Compound, Symmetry, Method, Formation energy referenced to the Pmm2 phases of InGa₃P₄ and InAl₃P₄ [meV/atom]
orthorhombic InAl₂GaP₄, "Pmm2, #25", PBEsol+D3(BJ), -0.114